Simulation summary

formula, symmetry, functional, field gradient Vzz at Bi [10²¹ V/m²], asymmetry η of the gradient at Bi, frequency of ²⁰⁹Bi's highest NQR line [MHz]
CaBi, P63/mmc, DFT-r2SCAN, 97.47, 0.00, 165.8